{"formula": "H:Si(110) with one H per top Si atom vs a-SiO2 (4.1 OH nm⁻²)", "case": "initial uptake of Ge2H6 with no inhibitor, precursor at 10 Pa", "xc": "transition-state theory on HSE06-D3(BJ)//r2SCAN+rVV10 (no better than guessing on published processes)", "remark": "r2SCAN+rVV10 missed its lab check on sticking probabilities; first steps on ideal surfaces, not a film's selectivity; one patch of a glass that a learned potential made; the limits are for a further step that takes 1 s or no time; the slab has a lower form; this approach missed its lab check on selectivity; uptake on H-terminated Si(110) is rough", "lower bound of log₁₀(rA/rB) with A = H-terminated Si(110) and B = SiO2 at 400 °C": -5.8, "upper bound on log10 of the ratio of the uptake rate on H-terminated Si(110) to that on SiO2 at 400 °C": -4.8}
{"formula": "bare (110) face of copper", "case": "HfCl4 adsorbed on a full inhibitor layer of aniline (bound by aniline → C6H6N* + ½ H2; 3.7 per nm²), less one molecule per cell,, 1.08 nm² cell", "xc": "rev-vdW-DF2//r2SCAN+rVV10", "remark": "not checked against measurements", "energy change on adsorption of the intact molecule (negative if bound) [eV]": -2.05}